DFT results

According to r2SCAN, K1 Mg4 S2 Se4 Y1 [P-3m1, #164] has a total magnetic moment per atom of 0.0 Bohr magnetons per atom. According to r2SCAN, Al1 Au1 Cu1 In1 Te4 [I-4, #82] has a total magnetic moment per atom of 0.0 Bohr magnetons per atom. At the r2SCAN level, AgGaSnSiP4 [I-4] shows a total magnetic moment per atom of 0.0 Bohr magnetons per atom. According to r2SCAN, O1 Zn2 Zr4 [C2/m, #12] has a total magnetic moment per atom of 0.0 Bohr magnetons per atom. According to r2SCAN, HgTaO3 [P41212] has a total magnetic moment per atom of 0.0 Bohr magnetons per atom. According to r2SCAN, Be2SiCN4 [I-42m] has a total magnetic moment per atom of 0.0 Bohr magnetons per atom. At the optB86b-vdW level, As2 Te1 [P-3m1, #164] shows a total magnetic moment per atom of 0.0 Bohr magnetons per atom. At the r2SCAN+U level, K1 Ni1 O2 [C2/m, #12] (remark: the magnetic order is undecided) shows a total magnetic moment per atom of 0.2 Bohr magnetons per atom. According to r2SCAN, La1 Mg5 S11 Sb9 Se9 [Cm, #8] has a total magnetic moment per atom of 0.0 Bohr magnetons per atom. According to r2SCAN+rVV10, Bi2 Ni1 [Fm-3m, #225] has a total magnetic moment per atom of 0.0 Bohr magnetons per atom. At the HSE06 level, calcium-ferrite-type CaGa2O4 shows a total magnetic moment per atom of 0.0 Bohr magnetons per atom. According to r2SCAN+U, Ni1 O6 Si1 Te1 [P312, #149] has a total magnetic moment per atom of 0.0 Bohr magnetons per atom. According to HSE06+D3, Al5 Bi1 Sb4 [R3m, #160] has a total magnetic moment per atom of 0.0 Bohr magnetons per atom. According to r2SCANh, LaScNb6O12 [P-31m] has a total magnetic moment per atom of 0.0 Bohr magnetons per atom. According to optB86b-vdW, Nb1 O4 W1 [I4_1md, #109] has a total magnetic moment per atom of 0.0 Bohr magnetons per atom. According to r2SCAN, Zn3(PO4)2 (trizinc bis(orthophosphate)) [R3, #146] has a total magnetic moment per atom of 0.0 Bohr magnetons per atom. At the r2SCAN level, ZnGaO(PO4) [P21/c] shows a total magnetic moment per atom of 0.0 Bohr magnetons per atom. According to r2SCAN, Ca2Lu3N4 [P-3m1] has a total magnetic moment per atom of 0.0 Bohr magnetons per atom. At the r2SCAN level, Ag1 Cd1 Ga1 P2 S2 Si1 [P-42_1m, #113] shows a total magnetic moment per atom of 0.0 Bohr magnetons per atom. According to r2SCAN, Ag1 Ca1 I3 [C2/m, #12] has a total magnetic moment per atom of 0.0 Bohr magnetons per atom. According to r2SCAN, S4 Ta1 Ti3 [P-6m2, #187] has a total magnetic moment per atom of 0.0 Bohr magnetons per atom. At the r2SCAN+rVV10 level, Cu1 Fe2 N5 P2 [Cmc2_1, #36] shows a total magnetic moment per atom of 0.0 Bohr magnetons per atom. According to r2SCAN, SiS2 [Pna21] has a total magnetic moment per atom of 0.0 Bohr magnetons per atom. At the r2SCAN level, Zn(NH2)F [Pna21] shows a total magnetic moment per atom of 0.0 Bohr magnetons per atom.